Simulation summary

According to PET-OMat-S (machine-learned potential), hexagonal bismuth antimonide (No. 186) has a volume of 41 Å³ per atom.

According to PET-OMat-S (machine-learned potential), cubic Zn2AgMg (No. 225) has a volume of 17 Å³ per atom.